First-principles data

compound & symmetry & case & functional & result \\
\hline
AlBN$_{2}$ & P3m1, trigonal & under 5 GPa & DFT (r2SCAN) & lattice constant a 2.838 Å; lattice constant c 4.625 Å; density 3.387 g/cm³; mean distance to the nearest neighbour 1.633 Å; shortest distance from N to its first shell of neighbours 1.512 Å; longest distance from N to its first shell of neighbours 1.871 Å \\
HgSe$_{2}$Te$_{2}$Zn$_{3}$ & P3m1, trigonal & uniaxially strained by +1.5% along [11-20] & DFT (r2SCAN) & lattice constant a 4.227 Å; lattice constant c 14.01 Å; density 6.139 g/cm³; mean distance to the nearest neighbour 2.563 Å; shortest distance from Te to its first shell of neighbours 2.616 Å; longest distance from Te to its first shell of neighbours 2.772 Å \\